AlN (aluminum nitride) (space group P6$_3$mc), ordered alloy with gallium at a site fraction x = 1/2 on the aluminum sublattice, wurtzite phase, neutral AlGaN$_2$ cell with P3m1 symmetry, Ga ordered in complete (0001) layers, under uniaxial tensile stress along [0001]; RPBE; true tensile stress at 1% strain 3.22 GPa; true tensile stress at 2.5% strain 8.02 GPa; true tensile stress at 5% strain 15.7 GPa; true tensile stress at 7.5% strain 22.3 GPa; true tensile stress at 10% strain 27.5 GPa; true tensile stress at 12.5% strain 30.4 GPa